Crystal & Theory & Remark & Dissociation energy at 0 K [eV] \\
\hline
reaction MoCl4(NH2)⁺(g) → MoCl4⁺(g) + NH2(g) & ωB97M-V//ωB97X-D3(BJ) & not checked against measurements & 1.81 \\